With RPBE on rescaled r2SCAN geometries, we obtain for Ar in an interstitial position (Ar_i) in CoAl in Pm-3m, no. 221 (at 1 bar Ar, assuming no compound formation) (remark: not checked against measurements; run without spin, though r2SCAN would give the crystal moments; the small cell strains the interstitial, raising its energy) a log10 of the solubility in Ar atoms per host atom (100 °C) of -185.5, a log10 of the solubility in Ar atoms per host atom (400 °C) of -105.7 and a log10 of the solubility in Ar atoms per host atom (800 °C) of -68.7.

With RPBE on rescaled r2SCAN geometries, we obtain for Ar in an interstitial position (Ar_i) in IrAl in Pm-3m, no. 221 (at 1 bar Ar, assuming no compound formation) (remark: not checked against measurements; the real crystal is probably full of vacancies, unlike this ideal one; the small cell strains the interstitial, raising its energy) a log10 of the solubility in Ar atoms per host atom (100 °C) of -200.2, a log10 of the solubility in Ar atoms per host atom (400 °C) of -113.9 and a log10 of the solubility in Ar atoms per host atom (800 °C) of -73.8.

Calculations on interstitial Ar in Mo3Si in Pm-3n (under 1 bar of Ar, if no compound forms) with DFT (r2SCAN) (remark: not checked against measurements; the small cell strains the interstitial, raising its energy) yield a log10 of the solubility in Ar atoms per host atom (100 °C) of -194.7, a log10 of the solubility in Ar atoms per host atom (400 °C) of -111.1 and a log10 of the solubility in Ar atoms per host atom (800 °C) of -72.4.